{"compound": "ordered Mg0.5Zn0.5O", "space_group": "R-3m", "system": "-2.4% strain applied along the [1-100] axis", "method": "PBEsol", "remark": "without LO-TO splitting", "highest-frequency Γ mode without LO–TO splitting [1/cm]": 544}
{"compound": "cubic cadmium selenide", "space_group": "F-43m", "system": "ε_biax = +2% in the (001) plane, all other strains zero", "method": "PBEsol", "remark": "without LO-TO splitting", "highest-frequency Γ mode without LO–TO splitting [1/cm]": 156, "lab value": "unstrained CdSe (zincblende, F-43m): zone-centre TO phonon 169 cm⁻¹ (300 K)"}
{"compound": "chalcopyrite copper gallium selenide", "system": "+3% biaxial strain parallel to (001)", "method": "PBE", "remark": "without LO-TO splitting", "highest-frequency Γ mode without LO–TO splitting [1/cm]": 221, "lab value": "unstrained CuGaSe2 (chalcopyrite, I-42d): highest zone-centre phonon 273 cm⁻¹ (single crystal, E mode, Raman)"}
{"compound": "ScGa2AlO6", "space_group": "R3", "method": "PBE", "remark": "without LO-TO splitting", "highest-frequency Γ mode without LO–TO splitting [1/cm]": 656}
{"compound": "IrV3", "space_group": "Pm-3n", "system": "lattice fixed to that of Ti3Ir", "method": "PET-MAD-S 1.6 (machine-learned potential)", "remark": "without LO-TO splitting", "highest-frequency Γ mode without LO–TO splitting [1/cm]": 228}
{"compound": "C15 V2Ta", "system": "ε_biax = +3.6% in the (001) plane, all other strains zero", "method": "PET-OMAD-S (machine-learned potential)", "remark": "without LO-TO splitting", "highest-frequency Γ mode without LO–TO splitting [1/cm]": 337}
{"compound": "SiH", "space_group": "P-3m1", "method": "PET-MAD-S 1.6+D3(BJ) (machine-learned potential)", "remark": "without LO-TO splitting", "highest-frequency Γ mode without LO–TO splitting [1/cm]": 2191}
{"compound": "ordered ZnS0.75Se0.25", "space_group": "Pm", "method": "PBEsol", "remark": "without LO-TO splitting", "highest-frequency Γ mode without LO–TO splitting [1/cm]": 329}
{"compound": "CdZn5S5Te", "space_group": "P3m1", "method": "Stillinger-Weber (force field)", "remark": "without LO-TO splitting", "highest-frequency Γ mode without LO–TO splitting [1/cm]": 452}
{"compound": "ScInO3", "space_group": "R3m", "system": "lattice fixed to that of InAlO3", "method": "PBEsol", "remark": "without LO-TO splitting", "highest-frequency Γ mode without LO–TO splitting [1/cm]": 788}
{"compound": "SbAs (antimony arsenide)", "space_group": "R3m", "system": "sheared by +4.5% between the [11-20] and [0001] axes", "method": "PBEsol", "remark": "without LO-TO splitting", "highest-frequency Γ mode without LO–TO splitting [1/cm]": 169}
{"compound": "GaS", "system": "sheet, +4.8% biaxial strain in its plane", "method": "PET-OMat-S (machine-learned potential)", "remark": "without LO-TO splitting", "highest-frequency Γ mode without LO–TO splitting [1/cm]": 313}
{"compound": "TaTi", "space_group": "Cmmm", "system": "lattice fixed to that of TiW", "method": "LDA", "remark": "without LO-TO splitting", "highest-frequency Γ mode without LO–TO splitting [1/cm]": 209}
{"compound": "MoCrN2", "space_group": "P3m1", "method": "SevenNet-0 (machine-learned potential)", "remark": "without LO-TO splitting", "highest-frequency Γ mode without LO–TO splitting [1/cm]": 633}
{"compound": "In2Cu", "space_group": "P-3m1", "system": "P = 2 GPa", "method": "PBEsol", "remark": "without LO-TO splitting", "highest-frequency Γ mode without LO–TO splitting [1/cm]": 190}
{"compound": "WCuSr2S6", "space_group": "Fm-3m", "method": "PET-OMAD-S (machine-learned potential)", "remark": "without LO-TO splitting", "highest-frequency Γ mode without LO–TO splitting [1/cm]": 455}